Computed values

Q: What does DD-PBE0 on HSE06 geometries give for a Mn–Ge defect pair (MnGa–GeGa) in wurtzite gallium(III) nitride (P63mc, hexagonal) (charge +1, spin 2, about C1 symmetry, nucleus: Ga with 4 N at 1.94 to 1.97 Å, 3.18 Å from the atom with the most spin)?
A: The ⁶⁹Ga quadrupolar coupling constant CQ is 8.48 MHz and the atomic spin population (Voronoi partitioning) is 0.011 electrons.